formula, case, functional, remark, "infrared intensity (per cell, field normal to the surface) [km/mol]"
bare Si(001) slab with the (2×1) reconstruction, "band of the antisymmetric deformation of GeH3 bonded to Si (2 modes per cell) at the reacting site after the step GeH4(g) → GeH3* + H* (at the two atoms of one dimer (bare Si and bare Si)), cell area 2.4 nm²", rev-vdW-DF2, not checked against measurements; the product may have lower forms, 3.0
"SiO2(101) (α-cristobalite, 4.9 single silanols/nm²)", "band of the Mo-N stretch of NH2 bonded to Mo (mixed with the wag of NH2 bonded to Mo; one mode per cell) at the reacting site after the step O-MoCl4* + NH3 → O-MoCl3(NH2)* + HCl (earlier: MoCl5 binds at O-H and loses Cl as HCl), cell area 1.6 nm²", r2SCAN+rVV10, not checked against measurements; the product may have lower forms, 30